At the PET-OMAD-S (machine-learned potential) level, orthorhombic InAlPSb (Pmm2, No. 25) (keeping the InGaPSb lattice) shows a modulus of rigidity (Hill average) of 25.76 GPa, an E_VRH of 67.45 GPa, a Poisson's ratio from the Hill-averaged bulk and shear moduli of 0.309, a longitudinal sound velocity vl (polycrystalline) of 4.518 km/s, a polycrystalline shear wave velocity of 2.376 km/s and a Debye characteristic temperature from elastic data of 264.4 K.